{"compound": "(11-20) Ir2CoAl surface", "space_group": "P3m1", "system": "5.4-Å-thick slab", "method": "PBEsol", "average nearest-neighbour interatomic distance [Å]": 2.447, "distance between the top and bottom atomic planes of the slab [Å]": 4.261, "smallest interatomic separation [Å]": 2.376}
{"compound": "TaNb4Mn5", "space_group": "P4/mmm", "system": "(101) surface, 8.9 Å film", "method": "r2SCAN", "average nearest-neighbour interatomic distance [Å]": 2.494, "distance between the top and bottom atomic planes of the slab [Å]": 8.069, "smallest interatomic separation [Å]": 2.350}
{"compound": "(10-11) Na2ThAs2 surface", "space_group": "P-3m1", "system": "17.2-Å-thick slab", "method": "HSE06", "average nearest-neighbour interatomic distance [Å]": 2.862, "distance between the top and bottom atomic planes of the slab [Å]": 16.43, "smallest interatomic separation [Å]": 2.668}
{"compound": "CsRb4I5", "space_group": "R-3m", "system": "(11-20) surface, 10.4 Å film", "method": "HSE06", "average nearest-neighbour interatomic distance [Å]": 3.631, "distance between the top and bottom atomic planes of the slab [Å]": 8.067, "smallest interatomic separation [Å]": 3.593}
{"compound": "Sr2Rh", "system": "(111) slab, thickness ~8 Å, Ca replacing the outermost Sr atoms", "method": "PBEsol", "average nearest-neighbour interatomic distance [Å]": 3.055, "out-of-plane distance between the outermost atoms [Å]": 5.968, "distance from a substituent to the closest unsubstituted atom of the slab [Å]": 3.077}
{"compound": "(100) CuHg2BS4 surface", "space_group": "I-4", "system": "8.2-Å-thick slab", "method": "r2SCAN", "average nearest-neighbour interatomic distance [Å]": 2.109, "distance between the top and bottom atomic planes of the slab [Å]": 8.899, "smallest interatomic separation [Å]": 1.876}
{"compound": "(010) La2CoPtGe4 surface", "space_group": "Amm2", "system": "10.7-Å-thick slab", "method": "r2SCAN", "average nearest-neighbour interatomic distance [Å]": 2.569, "distance between the top and bottom atomic planes of the slab [Å]": 9.208, "smallest interatomic separation [Å]": 2.282}
{"compound": "TlCu3Se2", "system": "(100) slab, thickness ~14 Å, S replacing the outermost Se atoms", "method": "PBEsol", "average nearest-neighbour interatomic distance [Å]": 2.499, "out-of-plane distance between the outermost atoms [Å]": 11.94, "distance from a substituent to the closest unsubstituted atom of the slab [Å]": 2.291}